Computed values

isolated Ru adatom on single-layer WSe₂ by r2SCAN+rVV10 → shortest adatom–Se bond length at the saddle point of the hop with the lowest activation energy 2.43 angstrom, adatom height at the transition state of the easiest hop, relative to the clean surface's outermost atom 1.82 angstrom, q_Bader at the saddle point of the easiest hop 0.21 e, adatom local spin magnetic moment, magnitude, by Hirshfeld analysis at the saddle of the minimum-barrier hop 1.81 μB